First-principles data

According to r²SCAN, substitutional Mn (on Si sites) at the Σ9 (221)[1$\bar{1}$0] symmetric tilt grain boundary of cubic fluorite CoSi$_{2}$ (substituting on the most open Si site, one solute atom per 1.27 nm²) (remark: not checked against measurements) has a segregation energy relative to a substitutional site in bulk CoSi$_{2}$ (negative = favorable segregation) of -0.44 eV.

At the PBEsol level, Mn substituting for Si at the coincidence CoSi$_{2}$–w-AlN interface (Si-terminated CoSi$_{2}$(111), N-terminated AlN(000$\bar{1}$)) (one solute atom per 1.10 nm², matched at 9:13 surface cells, rotated by 13.9°, AlN strained by 0.7% and 0.7%) (remark: not checked against measurements; an idealized interface, with no sites tried inside the AlN) shows a segregation energy at the most stable site, relative to a substitutional site in bulk CoSi$_{2}$ (negative = favorable segregation) of -0.51 eV.